First-principles data

When Li3Cr2(CO3)2(PO4)2 (P1) is calculated with r²SCAN+U, the magnetization is 0.23 T.
We ran r2SCAN on Pt2InSb (P-6m2) and found that its 5s orbital population per Sb atom (occupied states) is 1.7, its occupied Sb 5s band center relative to the Fermi level is -9.77 eV, its 5p orbital population per Sb atom (occupied states) is 3.1 and its occupied Sb 5p band center relative to the Fermi level is -4.12 eV.
We ran HSE06 on Ca2MgN2 (P2_1/c) and found that its theoretical VBM–CBM gap is 2.42 eV.
We ran r²SCAN+rVV10 on Cs2KAlP2 (Ibam) and found that its 5p orbital population per Cs atom (occupied states) is 5.9, its occupied Cs 5p band centre relative to the VBM is -9.76 eV, its 3p orbital population per K atom (occupied states) is 6.0, its occupied K 3p band centre relative to the VBM is -14.74 eV, its 3p orbital population per Al atom (occupied states) is 1.9 and its 3p orbital population per P atom (occupied states) is 4.5.
When La6Ge2NS (P21/c) is calculated with r²SCAN+rVV10, the 4p orbital population per Ge atom (occupied states) is 3.0, the occupied Ge 4p band center relative to the Fermi level is -1.67 eV, the 2p orbital population per N atom (occupied states) is 3.9, the occupied N 2p band center relative to the Fermi level is -3.04 eV, the 3p orbital population per S atom (occupied states) is 4.5 and the occupied S 3p band center relative to the Fermi level is -4.41 eV.
When C16H28Cl2Pt (P-1) is calculated with r²SCAN + SOC, the hole-band spin splitting is 0.00 meV, the VB spin-splitting coefficient α is 0.00 eV Å, the conduction band spin-splitting energy is 0.00 meV and the spin-splitting coefficient α_CB is 0.00 eV Å.
We ran r²SCAN+U+rVV10 on KTi2Br6 (C2/m) and found that its effective density of states in the valence band at 300 K is 4.3e+20 cm^-3, its energy offset ΔE to the next same-spin valence band is 0.44 eV and its depth of the opposite-spin valence-band top below the VBM is 2.07 eV.
When SrEuNbVO6 (P1) is calculated with r²SCAN+U, the formation energy is -3.17 eV atom⁻¹.
When SrZrGeO5 (C2/c) is calculated with r²SCAN shifted to the HSE06 gap, the refractive index at 589 nm nearly normal to the bc plane is 1.83, the RI at 589 nm (along b) is 1.86 and the refractive index n for 589 nm light polarised at 5° to the c axis is 1.91.
We ran r2SCAN on Y5Al2As (I4/mcm) (remark: metallic, and in good metals electrons carry most of the heat) and found that its K/G is 1.97, its longitudinal sound velocity is 4.53 km s⁻¹, its shear sound velocity is 2.49 km s⁻¹, its Debye sound velocity v_D is 2.77 km s⁻¹, its Debye temperature is 280 K and its minimum lattice thermal conductivity κ_min is 0.61 W/(m K).
When Ba3Rh4Sn4 (I-43m) is calculated with r2SCAN, the ε_2^inter(0.5 eV) is 63, the ε_2^inter(0.75 eV) is 39, the ε_2^inter(1 eV) is 32, the ε_2^inter(1.25 eV) is 17, the ε_2^inter(1.5 eV) is 16 and the ε_2^inter(2 eV) is 14.
We ran r²SCAN+U on Rb3UO4 (Cmmm) and found that its modulus of the U atomic spin moment with SO coupling is 0.77 Bohr magnetons.
When Ra2BiScO6 (Fm-3m) is calculated with r2SCAN, the formation energy is -2.60 eV atom⁻¹.
When V2Ni8Pt (C2/m) is calculated with r2SCAN, the density of states at the Fermi level is 0.95 per eV per atom.
We ran r2SCAN on LaGaAl2 (Amm2) and found that its ε_2^inter(0.5 eV) is 34, its ε_2^inter(0.75 eV) is 36, its ε_2^inter(1 eV) is 39, its ε_2^inter(1.25 eV) is 37, its ε_2^inter(1.5 eV) is 40 and its ε_2^inter(2 eV) is 29.
We ran r²SCAN+rVV10 shifted to the HSE06 gap on K3NaSe4 (Immm) and found that its theoretical blueshift of the absorption onset from the bandgap is 0.93 eV, its optical absorption edge at 10 μm⁻¹ (direct transitions only) is 4.23 eV, its α at 589 nm (direct transitions only) is 0.51 per μm and its theoretical maximum power conversion efficiency of a 0.5 μm thick solar cell from direct absorption is 8.0 %.
We ran HSE06 on Tl3V2Cl7 (Cmmm) and found that its theoretical smallest direct gap is 2.96 eV and its theoretical energy gap including spin-orbit interaction is 2.70 eV.
When NbVAu (P-1) is calculated with r2SCAN, the magnitude of C_Q(V) is 2.17 MHz and the frequency of the uppermost V NQR line is 0.458 MHz.
We ran r2SCAN on Ti2RhIrSb2 (Pm) and found that its average Bader volume of Ti is 10.9 Å^3, its average Bader volume of Rh is 21.7 Å^3, its average Bader volume of Ir is 24.6 Å^3 and its average Bader volume of Sb is 23.3 Å^3.
When Sc4CoIr2 (R-3m) is calculated with r2SCAN, the 3d orbital population per Sc atom (occupied states) is 1.9, the occupied Sc 3d band center relative to the Fermi level is -2.04 eV, the 3d orbital population per Co atom (occupied states) is 7.9, the occupied Co 3d band center relative to the Fermi level is -1.57 eV, the 5d orbital population per Ir atom (occupied states) is 8.2 and the occupied Ir 5d band center relative to the Fermi level is -2.82 eV.
We ran r2SCAN on Pd4InSn12 (Im-3) and found that its unscreened free-electron (Drude) plasma energy is 3.48 eV, its lowest bulk plasmon energy is 13.12 eV, its localised surface plasmon Q factor (−ε_1/ε_2) for 633 nm light is 0.61, its solar absorptance of an opaque sample is 26 %, its luminous transmittance of a 10 nm thick film is 16 % and its average interband ε₂ between 800 and 2500 nm is 80.
We ran r2SCAN on CaNbO3 (P-1) and found that its compression modulus is 139 GPa.
When VMnFe2 (P4/mmm) is calculated with r2SCAN, the orbital-resolved DOS at E_F for V 3d (eV⁻¹ per V atom) is 0.37, the orbital-resolved DOS at E_F for Mn 3d (eV⁻¹ per Mn atom) is 0.75 and the orbital-resolved DOS at E_F for Fe 3d (eV⁻¹ per Fe atom) is 0.63.
We ran r2SCAN on SrCu3S3 (R-3) and found that its shortest Cu–S distance is 2.31 angstrom and its shortest Sr–S distance is 2.96 angstrom.
We ran r2SCAN on CuFe2Rh3S8 (R3m) and found that its electric field gradient V_zz at Cu is -0.99 ×10²¹ V/m², its electric field gradient asymmetry η at the copper nucleus is 0.00, its magnitude of C_Q(Cu) is 5.24 MHz, its frequency of the uppermost Cu NQR line is 2.62 MHz, its electric field gradient V_zz at Rh is -3.40 ×10²¹ V/m² and its electric field gradient asymmetry η at the rhodium nucleus is 0.09.
We ran r2SCAN on AcZnAl3 (I4mm) and found that its formation energy is -0.42 eV atom⁻¹.
We ran r2SCAN on Pt3Zn (Cmmm) and found that its electric field gradient V_zz at Zn is 2.23 ×10²¹ V/m², its electric field gradient asymmetry η at the zinc nucleus is 0.63, its magnitude of C_Q(Zn) is 6.58 MHz and its frequency of the uppermost Zn NQR line is 1.85 MHz.
When CaRe3(OH)3S4·3H2O (P-3) is calculated with r²SCAN+rVV10, the average QTAIM charge of Ca is 1.66 e, the average QTAIM charge of Re is 1.13 e, the average QTAIM charge of O is -1.27 e, the average QTAIM charge of H is 0.61 e and the average QTAIM charge of S is -0.73 e.
We ran r2SCAN on CaSc4Al5 (P4/mmm) and found that its optical absorption per unit volume of a small spherical particle in water between 400 and 700 nm is 14 μm²/μm³ and its optical absorption per unit volume of a small spherical particle in water between 700 and 1350 nm is 3.5 μm²/μm³.
We ran r2SCAN on Zr6In5Ga (Immm) and found that its optical absorption per unit volume of a small spherical particle in water between 400 and 700 nm is 14 μm²/μm³ and its optical absorption per unit volume of a small spherical particle in water between 700 and 1350 nm is 6.4 μm²/μm³.
We ran r2SCAN on Sc2Ni2Ga (C2/c) and found that its plasma frequency is 3.18 eV, its rms Fermi velocity ⟨v_F²⟩^(1/2) is 3.07 ×10⁵ m/s, its ρ·λ is 15.9 ×10⁻¹⁶ Ω m², its minimum unscreened plasma frequency is 2.41 eV, its highest plasma frequency ω_p in any direction is 3.88 eV and its ρλ along the most favorable axis is 10.9 ×10⁻¹⁶ Ω m².
When BaBiAlO4 (P2_1/m) is calculated with HSE06, the theoretical smallest direct gap is 4.15 eV, the theoretical energy gap including spin-orbit interaction is 3.99 eV and the theoretical spin-orbit-corrected direct band-gap energy is 3.99 eV.